DFT results

compound & case & theory & remark & result \\
\hline
pristine W(110) & surface W atom (bonded to 10 W, and to S and F of the adsorbate; level with the adsorbate-free surface's top heavy atom) beside reacted SF6 (split into FS (on W) and 5 × F (on W)), adsorbate coverage of 0.88 per nm² & r2SCAN ΔSCF on r2SCAN+rVV10 geometries & its lab check passed, but had no case like this; other products may be lower & Fermi-referenced W 4f7/2 XPS binding energy calibrated to a single measured peak 31.40 eV; XPS chemical shift of W 4f7/2 from the substrate component 0.01 eV; ΔBE_initial(W 4f7/2) vs. substrate peak 0.19 eV; final-state (screening) contribution to the W 4f7/2 binding energy shift from the substrate line -0.18 eV \\
W(110)/amorphous HfO$_2$/W(110) with an excess of 6.2 O atoms nm⁻² & W atom (bonded to 2 O at 2.14 to 2.23 Å and 6 W at 2.60 to 3.35 Å; in the electrode's outer plane) in a stack & PBEsol ΔSCF on r2SCAN geometries & atoms' shifts narrowly missed their lab check; one small model of the interface; the stack has a lower, rebuilt form & XPS binding energy of W 4f7/2 with respect to the Fermi level, calibrated to a single experimental line 31.41 eV; W 4f chemical shift from the mean binding energy in the electrode interior 0.28 eV; initial-state ΔBE(W 4f) vs. mean line in the electrode interior 0.41 eV; final-state effect on the tungsten 4f binding energy relative to the average inside the electrode -0.13 eV \\
W(110)/amorphous SiO$_2$/W(110) with an excess of 1.8 O atoms nm⁻² & W atom (bonded to 1 O at 2.48 Å, 1 Si at 2.53 Å and 9 W at 2.74 to 3.27 Å; in the electrode's outer plane) in a stack & r2SCAN ΔSCF & atoms' shifts narrowly missed their lab check; one small model of the interface; the stack has a lower, rebuilt form & XPS binding energy of W 4f7/2 with respect to the Fermi level, calibrated to a single experimental line 31.12 eV; W 4f chemical shift from the mean binding energy in the electrode interior 0.01 eV \\
α-cristobalite SiO2(101) with 4.9 single silanols per nm² & W atom (in Cl4W; bonded to 4 Cl, and to O of the surface) of the adsorbed product of the step O-H* + WCl5 → O-WCl4* + HCl, coverage 0.61 per nm² & PBEsol ΔSCF on r2SCAN+rVV10 geometries & its lab check passed, but had no case like this; its calibration, in a metal, may not carry over; the product may have lower forms; about the mean of a spin-split line; functionals disagree widely; less sure for a transition metal in a compound & tungsten 4f7/2 ionisation energy referred to the adsorbate-free surface's vacuum level after calibration against a single measured line 41.04 eV \\
orthorhombic Hf$_{0.5}$Zr$_{0.5}$O$_2$ sandwiched between W(001) electrodes with 6.0 additional O atoms/nm² & W atom (bonded to 1 O at 1.85 Å and 7 W at 2.62 to 3.23 Å; 3.1 Å from the defect's centre; in the electrode's outer plane that the polarization points away from) at F on O's site (1.9 Å into the orthorhombic Hf0.5Zr0.5O2 from the electrode's outer plane that the polarization points away from) in a stack & PBEsol ΔSCF on r2SCAN geometries & atoms' shifts narrowly missed their lab check; one small model of the interface; the stack has a lower, rebuilt form & XPS binding energy of W 4f7/2 with respect to the Fermi level, calibrated to a single experimental line 31.23 eV; W 4f XPS chemical shift from the mean line of the electrode interior in the defect-free stack 0.18 eV; initial-state (IS) core-level shift ΔE$_{IS}$ of W 4f, with the mean binding energy inside the electrode of the defect-free system taken as zero 0.29 eV; final-state contribution to the W 4f core-level shift relative to the mean line inside the electrode without the defect -0.11 eV \\